{"formula": "CrTaO4", "sg": "I41md", "case": "(110) slab, thickness t = 9.3 Å", "xc": "HSE", "largest single-site spin moment (m_max) [μB]": 2.418}
{"formula": "Cs2PtC2", "sg": "P-3m1", "case": "Au_{Pt} center, 1-in-6 replacement", "xc": "r²SCAN", "largest single-site spin moment (m_max) [μB]": 0.036}
{"formula": "SnSi3", "sg": "Pmn21", "case": "V_{Sn} (q = 0) center, supercell size: 32 atoms", "xc": "r²SCAN", "largest single-site spin moment (m_max) [μB]": 0.203}
{"formula": "Gd2O3", "sg": "Ia-3", "xc": "GGA-PBE", "largest single-site spin moment (m_max) [μB]": 6.802}
{"formula": "BiVP2Br2", "sg": "Pm", "case": "sheet, 2 layers", "xc": "r²SCAN", "largest single-site spin moment (m_max) [μB]": 0.840}
{"formula": "normal spinel MnGa2O4", "xc": "GGA-PBE", "largest single-site spin moment (m_max) [μB]": 4.373, "experiment": "ordered moment = 3.6 μB (cubic, for Mn, 4.2 K)"}
{"formula": "Fe2Se3O9", "sg": "P63/m", "xc": "WC", "remark": "not the ground state", "largest single-site spin moment (m_max) [μB]": 3.943}
{"formula": "HfZr3O8", "sg": "I-42m", "case": "Nb substituting for Zr (site 1 of 2), 1 in 12", "xc": "r²SCAN", "remark": "doubtful: differences from other cells or methods may come from unequal k-meshes, smearings or other settings", "largest single-site spin moment (m_max) [μB]": 0.466}
{"formula": "FeCo", "sg": "Pm-3m", "xc": "r²SCAN", "largest single-site spin moment (m_max) [μB]": 2.986, "experiment": "ordered moment = 2.9 μB (for Fe, ordered alloy, neutron diffraction and magnetometer)"}
{"formula": "NiCu", "sg": "P-6m2", "case": "(11-20) slab, thickness t = 7.4 Å", "xc": "GGA-PBEsol", "largest single-site spin moment (m_max) [μB]": 0.495}
{"formula": "V2CoNiSi2", "sg": "R3m", "xc": "LAK", "largest single-site spin moment (m_max) [μB]": 0.878}
{"formula": "MnPS3", "case": "two-dimensional structure", "xc": "GGA-PBEsol", "remark": "not the ground state", "largest single-site spin moment (m_max) [μB]": 3.905}
{"formula": "fcc Sr", "case": "La_{Sr} center, doped with 6.25% lanthanum", "xc": "GGA-PBE", "largest single-site spin moment (m_max) [μB]": 0.312}
{"formula": "Ge3Si3N8", "sg": "Pm", "case": "V_{Si} (q = 0) center (site 2 of 3), supercell size: 42 atoms", "xc": "GGA-PBE", "largest single-site spin moment (m_max) [μB]": 0.640}
{"formula": "AlVTe4", "sg": "P2/m", "case": "sheet, 2 layers", "xc": "PBE+D3(BJ)", "remark": "doubtful", "largest single-site spin moment (m_max) [μB]": 1.324}
{"formula": "CrTiHfN3", "sg": "Imm2", "case": "(010) slab, thickness t = 6.5 Å", "xc": "HSE03", "remark": "doubtful", "largest single-site spin moment (m_max) [μB]": 3.479}